When H-passivated Si(110) slab, one H per top Si atom, with 1.6 HCl per square nanometre adsorbed on it (cell area 1.25 nm²) is calculated with rev-vdW-DF2//r2SCAN+rVV10 (remark: a rebuilt layer, which a real surface needn't reach; r2SCAN+rVV10 missed its lab check on level shifts), the shift of the vacuum level from the unmodified surface, relative to the potential deep in the slab is 0.33 eV. We ran rev-vdW-DF2//r2SCAN+rVV10 on OH-covered amorphous HfO₂ (6.7 nm⁻²) at a HF coverage of 6.7 nm⁻² (cell area 1.20 nm²) (remark: a rebuilt layer, which a real surface needn't reach; one patch of a glass that a learned potential made) and found that its shift of the vacuum level from the unmodified surface, relative to the potential deep in the slab is 0.80 eV. When the clean GaN(10-10) surface after uptake of 6.1 F atoms/nm² (cell area 0.99 nm²) is calculated with RPBE//r2SCAN+rVV10 (remark: a rebuilt layer, which a real surface needn't reach), the shift of the vacuum level from the unmodified surface, relative to the potential deep in the slab is 1.73 eV. When the initially bare InP(110) surface at HCl coverage of 4.1 nm⁻² (cell area 1.47 nm²) is calculated with RPBE//r2SCAN+rVV10 (remark: r2SCAN+rVV10 missed its lab check on level shifts), the shift of the vacuum level from the unmodified surface, relative to the potential deep in the slab is 1.21 eV. We ran HSE06//r2SCAN+rVV10 on a rearranged model of F-containing a-SiO₂ with HF adsorbed at an areal density of 0.7 nm⁻² (cell area 1.45 nm²) (remark: a rebuilt layer, which a real surface needn't reach; one patch of a glass that a learned potential made) and found that its shift of the vacuum level from the unmodified surface, relative to the potential deep in the slab is -0.24 eV. When hydroxylated bixbyite Y2O3(111), with 3.1 bridging OH per nm², after replacing 0.5 OH per nm² by Cl (1.94 nm² cell) is calculated with HSE06//r2SCAN+rVV10, the shift of the vacuum level from the unmodified surface, relative to the potential deep in the slab is 0.35 eV. We ran RPBE//r2SCAN+rVV10 on a rearranged, otherwise clean β-Ga₂O₃(010) slab with HF adsorbed at an areal density of 2.9 nm⁻² (cell area 1.37 nm²) (remark: a rebuilt layer, which a real surface needn't reach) and found that its shift of the vacuum level from the unmodified surface, relative to the potential deep in the slab is -1.28 eV. We ran HSE06//r2SCAN+rVV10 on the initially bare bixbyite In₂O₃(111) surface at hydrogen coverage of 13.5 atoms nm⁻² (cell area 1.78 nm²) (remark: a rebuilt layer, which a real surface needn't reach; electrons probably enter the slab's conduction band, so it's sensitive to the cell and method; its electronic state is in doubt) and found that its shift of the vacuum level from the unmodified surface, relative to the potential deep in the slab is -0.63 eV. We ran r2SCAN+rVV10 on fluorinated wurtzite ZnO(0001), with 5.6 bridging F per nm², after adsorbing 5.5 HF per nm² (1.08 nm² cell) (remark: a rebuilt layer, which a real surface needn't reach; the polar slab has an unscreened field) and found that its shift of the vacuum level from the unmodified surface, relative to the potential deep in the slab is -1.00 eV. When initially bare anatase TiO2(101), after replacing 5.2 O per nm² by S (1.16 nm² cell) is calculated with rev-vdW-DF2//r2SCAN+rVV10, the shift of the vacuum level from the unmodified surface, relative to the potential deep in the slab is 0.64 eV. We ran HSE06//r2SCAN+rVV10 on initially bare AlN(10-10), after adsorbing 9.7 HCl per nm² (0.93 nm² cell) (remark: a rebuilt layer, which a real surface needn't reach) and found that its shift of the vacuum level from the unmodified surface, relative to the potential deep in the slab is 2.80 eV. When the F/NH-terminated β-Si₃N₄(0001) surface (6.0 F and 6.0 NH per nm²) after replacement of 2.7 N atoms per nm² with 3 F each (cell area 1.50 nm²) is calculated with r2SCAN+rVV10 (remark: a rebuilt layer, which a real surface needn't reach; this coverage is unstable against its neighbours, or a lower structure was missed), the shift of the vacuum level from the unmodified surface, relative to the potential deep in the slab is 0.74 eV. When OH-terminated amorphous Al₂O₃ (restructured, HF uptake of 3.6 molecules nm⁻²) (cell area 1.11 nm²) is calculated with RPBE//r2SCAN+rVV10 (remark: a rebuilt layer, which a real surface needn't reach; one patch of a glass that a learned potential made), the shift of the vacuum level from the unmodified surface, relative to the potential deep in the slab is 0.21 eV. When initially bare monoclinic ZrO2(-111), after adsorbing 5.3 HF per nm² (1.33 nm² cell) is calculated with r2SCAN+rVV10 (remark: a rebuilt layer, which a real surface needn't reach), the shift of the vacuum level from the unmodified surface, relative to the potential deep in the slab is 0.04 eV. When originally adsorbate-free Ge(100) with buckled dimer rows in p(2×2) order, with 3.1 N nm⁻² added by adsorption (cell area 1.28 nm²) is calculated with HSE06//r2SCAN+rVV10 (remark: a rebuilt layer, which a real surface needn't reach; r2SCAN+rVV10 missed its lab check on level shifts), the shift of the vacuum level from the unmodified surface, relative to the potential deep in the slab is -0.06 eV. When hydroxylated hexagonal La₂O₃(0001) (rearranged, surface OH) with 1.7 HF/nm² adsorbed (cell area 1.20 nm²) is calculated with r2SCAN+rVV10 (remark: a rebuilt layer, which a real surface needn't reach), the shift of the vacuum level from the unmodified surface, relative to the potential deep in the slab is 0.29 eV. We ran RPBE//r2SCAN+rVV10 on the clean GaAs(110) surface after uptake of 13.3 Cl atoms/nm² (cell area 1.35 nm²) (remark: a rebuilt layer, which a real surface needn't reach; r2SCAN+rVV10 missed its lab check on level shifts) and found that its shift of the vacuum level from the unmodified surface, relative to the potential deep in the slab is 1.94 eV. When formerly bare MgO(100) after exchanging 5.7 O per nm² for F at 2 F per O (cell area 1.41 nm²) is calculated with RPBE//r2SCAN+rVV10 (remark: a rebuilt layer, which a real surface needn't reach), the shift of the vacuum level from the unmodified surface, relative to the potential deep in the slab is -0.19 eV. We ran rev-vdW-DF2//r2SCAN+rVV10 on monolayer MoS₂ with 0.7 O per nm² adsorbed (cell area 1.40 nm²) and found that its shift of the vacuum level from the unmodified surface, relative to the potential deep in the slab is 0.27 eV. When the fluorinated (110) surface of rutile SnO₂ bearing 4.7 terminal and 4.7 bridging F atoms per nm², following uptake of 6.2 HF molecules per nm² (cell area 1.29 nm²) is calculated with rev-vdW-DF2//r2SCAN+rVV10 (remark: a rebuilt layer, which a real surface needn't reach; sensitive to the slab's thickness), the shift of the vacuum level from the unmodified surface, relative to the potential deep in the slab is -1.29 eV. We ran r2SCAN+rVV10 on OH-terminated amorphous InGaZnO₄ (restructured, HF uptake of 6.9 molecules nm⁻²) (cell area 1.16 nm²) (remark: a rebuilt layer, which a real surface needn't reach; one patch of a glass that a learned potential made) and found that its shift of the vacuum level from the unmodified surface, relative to the potential deep in the slab is 0.47 eV.